Computed values

Ta₅NbC₄ [No. 83], external pressure of 6 GPa by DFT-r2SCAN => density of states within about 0.2 eV of the Fermi level 0.388 states/eV per atom